Simulation summary

crystal & space group & case & method & remark & result & experimental value \\
\hline
Ta2IrCo5 & Amm2 & - & HSE06 & - & calculated VBM–CBM gap 0.00 eV & - \\
AuGaTe2 & P1 & - & CAM-B3LYP & - & calculated VBM–CBM gap 3.20 eV & - \\
Na3InI2Cl4 & P-1 & +3% biaxial strain in the (001) plane, other dimensions held & PET-OMAD-S+D3(BJ) (machine-learned potential) & without LO-TO splitting & highest optical phonon frequency at Γ 228 cm⁻¹ & - \\
L12 Ni3Fe & - & - & OFR2 & - & density of electronic states g(E) within roughly 0.2 eV on either side of the Fermi level 0.706 states/eV per atom; mean carrier speed at the Fermi energy 3.209 10⁵ m/s; spin polarisation of the electronic states near the Fermi level -58.54 %; highest spin moment of any atom 2.958 Bohr magnetons & ordered moment = 2.97 μB (Cu3Au type, for Fe, ordered, neutron diffraction) \\
TaV3Pt4 & I4/mmm & - & r2SCAN & - & crystal density 15.87 g/cm^3; mean nearest-neighbour distance 2.713 angstrom; a-axis lattice constant 5.426 angstrom; lattice parameter c 7.918 angstrom; mean interatomic distance between vanadium and its 12 nearest neighbouring atoms 2.742 angstrom; mean interatomic distance between tantalum and its 12 nearest neighbouring atoms 2.742 angstrom & - \\
monoclinic Co1 Ni1 V10 & C2/m & - & HSEsol & - & density of electronic states g(E) within roughly 0.4 eV on either side of the Fermi level 0.756 states/eV per atom & - \\
TiCuAl2 & P4/mmm & - & PBEsol & - & C13 89.66 GPa; C33 191.1 GPa; C44 103.2 GPa; free-carrier plasma energy averaged over all directions 4.534 eV; free-carrier plasma energy in the ab plane 4.223 eV; Drude plasma energy ħω_p along the c axis 5.101 eV & - \\
ZrCoZn & Cmcm & - & HISS & - & calculated VBM–CBM gap 0.00 eV & - \\
CaCdGe & P4/nmm & - & WC & - & density of electronic states g(E) within roughly 0.4 eV on either side of the Fermi level 0.256 states/eV per atom & - \\
rhombohedral Bi1 In2 Se1 & R-3m & - & HSE06 & - & enthalpy of formation -0.18 eV/atom & - \\
MgLa2Zn & Fm-3m & - & HISS & - & compression modulus 40 GPa & - \\
NaYSe2 & R-3m & on the lattice of NaInSe2 & HSE06@PBE & - & calculated minimum direct band gap 3.528 eV & - \\
orthorhombic B3 N1 P2 & Imm2 & - & PBEsol & - & conduction-band effective mass 0.38 m₀ & - \\
monoclinic Hg1 Se1 Te1 Zn1 & Cm & - & HISS & - & calculated VBM–CBM gap 0.62 eV & - \\
monoclinic Cd2 Mg1 S1 Se3 Zn1 & Pm & - & PET-OMAD-S (machine-learned potential) & - & enthalpy of formation -0.75 eV/atom & - \\
rhombohedral Ba1 Ge1 Pd2 & R-3m & - & HSE06 & doubtful & mean carrier speed at the Fermi energy 6.421 10⁵ m/s & - \\